{"formula": "Co₂HfGe₂", "sg": "No. 139", "xc": "r2SCAN meta-GGA", "magnetic moment per atom [μ_B/atom]": 0.00}